First-principles data

| Crystal | Space group | Method | Volume [Å³ per atom] |
|---|---|---|---|
| Pb1 Te3 | #123 | DFT-LDA | 31.8 |